Computed values

crystal; symmetry; functional; result; observed
Ba3GeO; I4/mcm; r2SCAN+rVV10 shifted to the HSE06 gap; "refractive index at 589 nm (across c) 3.30; refractive index at 589 nm (along c) 3.35"; -
RaSiO3; P2_12_12_1; r2SCAN shifted to the HSE06 gap; "refractive index at 589 nm (along a) 1.69; refractive index at 589 nm (along b) 1.70; refractive index at 589 nm (along c) 1.71"; -
Li2PbSnSeS3; Cm; r2SCAN shifted to the HSE06 gap with spin–orbit coupling; "refractive index at 589 nm (at 28° from a) 2.90; refractive index at 589 nm (along b) 3.08; refractive index at 589 nm (at 12° from c) 3.14"; -
barium vanadium oxide (BaV13O18); P1; r2SCAN+U shifted to the HSE06 gap; "refractive index at 589 nm (at 42° from b) 1.80; refractive index at 589 nm (at 41° from a) 2.15; refractive index at 589 nm (at 31° from c) 3.22"; -
Ruddlesden–Popper Gd2Ti2O5S2; -; r2SCAN shifted to the HSE06 gap; "refractive index at 589 nm (across c) 2.53; refractive index at 589 nm (along c) 2.56"; -
Ba4AlSbO8; Cmmm; r2SCAN shifted to the HSE06 gap; "refractive index at 589 nm (along a) 1.97; refractive index at 589 nm (along b) 1.98; refractive index at 589 nm (along c) 1.96"; -
rooseveltite (BiAsO4); -; r2SCAN shifted to the HSE06 gap with spin–orbit coupling; "refractive index at 589 nm (along b) 2.17; refractive index at 589 nm (perpendicular to the ab plane) 2.19; refractive index at 589 nm (along a) 2.23"; refractive index 2.2 (rooseveltite, at 589 nm)
yttrium iridium oxide (Y3IrO6); R-3; r2SCAN shifted to the HSE06 gap; "refractive index at 589 nm (across c) 2.13; refractive index at 589 nm (along c) 2.07"; -
potassium cerium yttrium sulfide (K3Ce2YS6); C2/m; r2SCAN+rVV10 shifted to the HSE06 gap; "refractive index at 589 nm (perpendicular to the ab plane) 1.98; refractive index at 589 nm (along a) 2.10; refractive index at 589 nm (along b) 2.10"; -
strontium bismuth oxide (Sr4Bi2O); I4/mmm; r2SCAN shifted to the HSE06 gap with spin–orbit coupling; "refractive index at 589 nm (across c) 3.20; refractive index at 589 nm (along c) 3.50"; -
barium praseodymium tungsten oxide (Ba2PrWO6); C2/m; r2SCAN+U shifted to the HSE06 gap; "refractive index at 589 nm (at 25° from a) 2.24; refractive index at 589 nm (at 43° from b) 2.36; refractive index at 589 nm (at 44° from c) 2.39"; -
rubidium strontium zinc oxide (Rb2SrZn2O4); C2/m; r2SCAN shifted to the HSE06 gap; "refractive index at 589 nm (nearly perpendicular to the ab plane) 1.80; refractive index at 589 nm (at 4° from a) 1.85; refractive index at 589 nm (along b) 1.86"; -
NaFeP2O7; P2_1/c; r2SCAN+U shifted to the HSE06 gap; "refractive index at 589 nm (at 7° from a) 1.71; refractive index at 589 nm (along b) 1.74; refractive index at 589 nm (nearly perpendicular to the ab plane) 1.76"; -
CaAg2O4; Pbcm; r2SCAN shifted to the HSE06 gap; "refractive index at 589 nm (along a) 2.46; refractive index at 589 nm (along b) 3.14; refractive index at 589 nm (along c) 3.35"; -
Eu2ZnO2BrCl; I4mm; r2SCAN shifted to the HSE06 gap; "refractive index at 589 nm (across c) 2.08; refractive index at 589 nm (along c) 2.22"; -
LiH2PO2; C2/m; r2SCAN+rVV10 shifted to the HSE06 gap; "refractive index at 589 nm (along b) 1.49; refractive index at 589 nm (nearly perpendicular to the ab plane) 1.52; refractive index at 589 nm (at 5° from a) 1.55"; -